Computed values

| crystal | system | method | remark | intrinsic-atomic-orbital (IAO) charge of Zn (ground state) [e] |
|---|---|---|---|---|
| a-HfO2/a-InGaZnO4 stack | Zn atom (bonded to 5 O at 1.98 to 2.25 Å; 6.8 Å into the amorphous InGaZnO4 from the interface) in a stack | HSE06 | one small model of the interface | 1.54 |
| a-SiO2/a-InGaZnO4 stack | Zn atom (bonded to 4 O at 1.96 to 2.08 Å; 4.4 Å from the defect's centre; 4.1 Å into the amorphous InGaZnO4 from the interface) at a Ga vacancy with added H (charge +1; spin moment 1 μB; 2.8 Å into the amorphous InGaZnO4 from the interface) in a stack | HSE06 | one small model of the interface; includes a wider rearrangement of the stack | 1.52 |
| a-Al2O3/a-In3GaZn2O8 stack | Zn atom (bonded to 5 O at 1.95 to 2.26 Å; 4.8 Å into the amorphous In3GaZn2O8 from the interface) in a stack | HSE06 | one small model of the interface | 1.53 |